DFT results

PET-MAD-S 1.6 (machine-learned potential) gives PbNaKPN [Pmm2, no. 25] an enthalpy of mixing ΔH_mix from the P4̄m2 end members KNaPbN₂ and KNaPbP₂ of 48.02 meV atom⁻¹.